Calculated properties

SiO2 on the polar faces of GaN, Ga atom (bonded to 3 N at 2.01 to 2.04 Å and 1 Si at 2.48 Å; 1.8 Å from the defect's centre; 0.5 Å into the GaN from the interface at the Ga face (0001) of GaN) at an O vacancy (charge 0; 0.7 Å into the amorphous SiO2 from the interface at the Ga face (0001) of GaN) in a stack by PBEsol ΔSCF on HSE06 geometries (remark: atoms' shifts narrowly missed their lab check; one small model of the interface) → ΔBE (Ga 2p, same atom, with defect minus without) -0.80 eV, ΔEB^initial(Ga 2p) vs. the same atom without the defect -0.50 eV, final-state component of the Ga 2p CLS vs. the same atom in the defect-free cell -0.30 eV
non-crystalline In-Ga oxide of metal composition In:Ga = 1:2, Ga atom (neighbours O at 1.84, 1.92, 1.96 and 2.21 Å; H at 1.58 Å; nearest metal Ga at 3.14 Å; 1.58 Å from the defect) at an O vacancy holding two H (charge 0; as two H on metals; the missing O was bonded to 2 In and 1 Ga; nearest metals Ga at 1.9 Å, Ga at 2.7 Å, In at 2.9 Å, Ga at 3.2 Å and In at 3.3 Å) by r2SCAN ΔSCF (remark: not checked against measurements; a learned potential made the glass) → gallium 2p core-level binding energy minus its mean value in the film without defects -0.75 eV
β-Ga2O3 (C2/m, #12), interstitial O complexed with a Hf substitutional on Ga, charge -1, on the Ga site with 6 O at 1.94 to 2.07 Å, atom: Ga with 5 O at 1.89 to 1.91 Å, 1.9 Å from the defect by r2SCAN ΔSCF (remark: such values missed their lab check, which had only other elements) → gallium 2p core-electron binding energy minus its value at the same site in the defect-free lattice -0.96 eV, Ga 2p BE shift referenced to the mean over Ga sites in the pristine host -0.91 eV, Ga 2p initial-state CLS vs. the equivalent site in defect-free bulk -0.95 eV, final-state contribution to the Ga 2p core-level shift relative to the same site in the perfect crystal -0.01 eV
amorphous In-Ga-Zn oxide (In:Ga:Zn = 3:2:1), Ga atom (with a share of the trapped electrons; neighbours O at 1.88, 1.91 and 1.93 Å; nearest metal In at 2.96 Å; 1.59 Å from the defect) at an O vacancy (charge 0; the missing O was bonded to 3 In and 1 Ga; nearest metals Ga at 1.6 Å, In at 2.0 Å, In at 2.6 Å, In at 2.6 Å and In at 3.6 Å) by r2SCAN ΔSCF (remark: not checked against measurements; a learned potential made the glass) → gallium 2p core-level binding energy minus its mean value in the film without defects -0.77 eV
amorphous In-Ga-Zn oxide (In:Ga:Zn = 1:2:1), Ga atom (neighbours O at 1.79, 1.80, 1.88 and 1.90 Å; nearest metal Ga at 3.12 Å; 2.42 Å from the defect) at interstitial H (charge +1; as a hydroxyl; nearest metals Ga at 2.4 Å, Ga at 2.5 Å, Zn at 2.9 Å, In at 3.1 Å and Ga at 3.2 Å) by r2SCAN ΔSCF (remark: not checked against measurements; a learned potential made the glass; without the cell's charged background, about 0.2 eV higher per unit of positive charge) → gallium 2p core-level binding energy minus its mean value in the film without defects 0.35 eV
non-crystalline In-Ga oxide of metal composition In:Ga = 1:1, Ga atom (neighbours O at 1.83, 1.84, 1.85 and 1.88 Å; nearest metal Ga at 2.81 Å), defect-free, quenched sample 8 by LAK ΔSCF on r2SCAN geometries (remark: not checked against measurements; a learned potential made the glass) → gallium 2p core-level binding energy minus its mean value in the film without defects -0.02 eV
non-crystalline Ga-Zn oxide of metal composition Ga:Zn = 2:1, Ga atom (neighbours O at 1.84, 1.86 and 1.89 Å; H at 1.56 Å; nearest metal Ga at 2.78 Å; 1.56 Å from the defect) at an O vacancy holding one H (charge -1; as H on metal; the missing O was bonded to 3 Ga; nearest metals Ga at 1.2 Å, Ga at 1.8 Å, Ga at 2.8 Å, Ga at 2.9 Å and Zn at 3.5 Å) by HSE06 ΔSCF on r2SCAN geometries (remark: not checked against measurements; a learned potential made the glass; metals trap two of the electrons; without the cell's charged background, about 0.2 eV higher per unit of positive charge) → gallium 2p core-level binding energy minus its mean value in the film without defects -0.51 eV
non-crystalline In-Ga oxide of metal composition In:Ga = 1:5, Ga atom (neighbours O at 1.89, 1.94, 1.97 and 2.04 Å; H at 1.58 Å; nearest metal Ga at 2.96 Å; 1.58 Å from the defect) at interstitial H (charge -1; as H on metal; nearest metals Ga at 1.6 Å, Ga at 1.9 Å, Ga at 2.6 Å, Ga at 2.9 Å and Ga at 3.0 Å) by LAK ΔSCF on r2SCAN geometries (remark: not checked against measurements; a learned potential made the glass; usually not the lowest form at this charge; without the cell's charged background, about 0.2 eV higher per unit of positive charge) → gallium 2p core-level binding energy minus its mean value in the film without defects 0.03 eV
amorphous Ga-Zn oxide (Ga:Zn = 1:2), Ga atom (with a share of the trapped electrons; neighbours O at 1.86, 1.87 and 1.92 Å; nearest metal Ga at 2.62 Å; 1.56 Å from the defect) at an O vacancy (charge 0; the missing O was bonded to 3 Ga and 1 Zn; nearest metals Ga at 1.6 Å, Ga at 1.7 Å, Ga at 2.1 Å, Zn at 2.4 Å and Ga at 3.1 Å) by r2SCAN ΔSCF (remark: not checked against measurements; a learned potential made the glass) → gallium 2p core-level binding energy minus its mean value in the film without defects -0.26 eV
monoclinic ZrO2 (P21/c), Ga on Zr's site next to La on Zr's site, charge -2, atom: Ga with 6 O at 1.89 to 2.18 Å, part of the defect by PBEsol ΔSCF on r2SCAN geometries (remark: such values missed their lab check, which had only other elements) → Ga 2p core-level binding energy shift relative to substitutional Ga on the Zr site in charge state -1 -0.29 eV
amorphous In-Ga-Zn-O (In:Ga:Zn = 2:3:1), Ga atom (neighbours O at 1.82, 1.83 and 1.86 Å; H at 1.64 Å; nearest metal Ga at 3.01 Å; 1.64 Å from the defect) at an O vacancy holding two H (charge +2; as one H on metal and a hydroxyl; the missing O was bonded to 1 In and 2 Ga; nearest metals Ga at 1.9 Å, In at 1.9 Å, Ga at 3.1 Å, Ga at 3.2 Å and Ga at 3.6 Å) by LAK ΔSCF on r2SCAN geometries (remark: not checked against measurements; a learned potential made the glass; includes a lasting rearrangement of the glass; without the cell's charged background, about 0.2 eV higher per unit of positive charge) → gallium 2p core-level binding energy minus its mean value in the film without defects 0.33 eV
non-crystalline Al2O3 on the (-201) plane of beta-phase Ga2O3, Ga atom (bonded to 3 O at 1.93 to 2.13 Å; 1.5 Å from the defect's centre; 3.8 Å into the β-Ga2O3 from the interface) at an O vacancy (charge 0; 3.1 Å into the β-Ga2O3 from the interface) in a stack by PBEsol ΔSCF on HSE06 geometries (remark: atoms' shifts narrowly missed their lab check; one small model of the interface; the glass has partly ordered) → Ga 2p core-level shift relative to the mean line in defect-free β-Ga2O3 -0.87 eV, initial-state part of the Ga 2p shift (relative to the mean line inside the β-Ga2O3 without the defect) -0.01 eV, final-state (screening) part of the Ga 2p shift (relative to the mean line inside the β-Ga2O3 without the defect) -0.86 eV
amorphous In-Ga-Zn-O (In:Ga:Zn = 1:4:1), Ga atom (neighbours O at 1.93, 1.98, 2.00, 2.08 and 2.18 Å; H at 1.63 Å; nearest metal In at 3.12 Å; 1.63 Å from the defect) at interstitial H (charge -1; as H on metal; nearest metals Ga at 1.6 Å, Ga at 1.6 Å, Ga at 2.5 Å, Ga at 3.1 Å and Ga at 3.3 Å) by LAK ΔSCF on r2SCAN geometries (remark: not checked against measurements; a learned potential made the glass; usually not the lowest form at this charge; includes a lasting rearrangement of the glass; without the cell's charged background, about 0.2 eV higher per unit of positive charge) → gallium 2p core-level binding energy minus its mean value in the film without defects -0.13 eV
zinc-blende GaSb (F-43m), vacancy of Ga next to interstitial H, charge -2, atom: Ga with 4 Sb at 2.63 to 2.69 Å, 4.2 Å from the defect by r2SCAN ΔSCF (remark: such values missed their lab check, which had only other elements; one k-point can split like atoms by about 0.3 eV) → Ga 2p binding energy shift with respect to the pristine bulk -0.51 eV, Ga 2p initial-state CLS vs. defect-free bulk -0.50 eV, final-state term of the Ga 2p CLS (referenced to the defect-free bulk) -0.01 eV
non-crystalline Ga-Zn oxide of metal composition Ga:Zn = 5:1, Ga atom (with a share of the trapped electrons; neighbours O at 1.90, 1.93 and 2.04 Å; nearest metal Ga at 2.51 Å; 2.11 Å from the defect) at an O vacancy holding one H (charge -1; as H on metal; the missing O was bonded to 3 Ga; nearest metals Ga at 1.6 Å, Ga at 2.1 Å, Ga at 2.2 Å, Zn at 3.2 Å and Ga at 3.6 Å) by HSE06 ΔSCF on r2SCAN geometries (remark: not checked against measurements; a learned potential made the glass; metals trap two of the electrons; without the cell's charged background, about 0.2 eV higher per unit of positive charge) → gallium 2p core-level binding energy minus its mean value in the film without defects -0.24 eV
amorphous In-Ga-Zn oxide (In:Ga:Zn = 2:1:2), Ga atom (with a share of the trapped electrons; neighbours O at 1.91, 1.96 and 2.01 Å; nearest metal In at 2.78 Å; 1.56 Å from the defect) at an O vacancy with one H 2.2 Å away (charge -1; as H on metal; the missing O was bonded to 3 In and 1 Ga; the metals nearest to the vacant site are Ga at 1.6 Å, In at 2.2 Å, In at 2.5 Å, In at 2.5 Å and Ga at 3.4 Å) by LAK ΔSCF on r2SCAN geometries (remark: not checked against measurements; a learned potential made the glass; it may ionize in a larger cell; metals trap two of the electrons, and in HSE06 such forms are almost never as stable as charge +1; without the cell's charged background, about 0.2 eV higher per unit of positive charge) → gallium 2p core-level binding energy minus its mean value in the film without defects -0.44 eV